DFT results

ZnMn₂(BO₃)₂ [P2₁2₁2] was studied in DFT (r2SCAN), where its formation energy equals -2.17 eV per atom.

RbAgBr₃ [Pm3̄m] was studied in r²SCAN+rVV10, where its formation energy equals -1.04 eV per atom.

Tl₄AuBr₃ [I4̄3m] was studied in r²SCAN+rVV10, where its formation energy equals -0.64 eV per atom.

Au₄Al [I4/m] was studied in DFT (PBE), where its formation energy equals -0.18 eV per atom.

Within r²SCAN+U+rVV10, MnBrCl [P2₁2₁2₁] is found to have a formation energy of -1.42 eV per atom.

Zn₂(NH₃)H(BH₄)₂(NH₂) [P1] was studied in DFT (PBE), where its formation energy equals -0.14 eV per atom.

Ba₂ScPaO₆ [Fm3̄m] was studied in DFT (r2SCAN), where its formation energy equals -3.64 eV per atom.

Within DFT (r2SCAN), FrRbHfF6 [F-43m] is found to have a formation energy of -3.64 eV per atom.

KFeTi₃O₈ [Cm] was studied in r²SCAN+U, where its formation energy equals -2.87 eV per atom.

ordered SiNI₀.₅Cl₀.₅ [Pc] was studied in DFT (PBE), where its formation energy equals -0.94 eV per atom.

Within DFT (PBE), CuAlSeS [Pnma] is found to have a formation energy of -0.68 eV per atom.

KPd3Si [Pm-3m] was studied in DFT (PBE), where its formation energy equals -0.17 eV per atom.

InOCl [C2/m] was studied in HSEsol, where its formation energy equals -1.47 eV per atom.

RhPt3Zn4 [Im-3m] was studied in DFT (PBE), where its formation energy equals -0.52 eV per atom.

L10 NiPt was studied in DFT (PBE), where its formation energy equals -0.10 eV per atom. Measurements on Pt0.5Ni0.5 (alloy, Fm-3m) find a formation enthalpy of -9.264 kJ/mol, or -0.09601 eV/atom (298 K, solid solution, from solid Pt and Ni).

Within r²SCAN+U, VO [R3m] is found to have a formation energy of -2.03 eV per atom. In experiments on VO (Fm-3m), the formation enthalpy is -100 kcal/mol (298 K).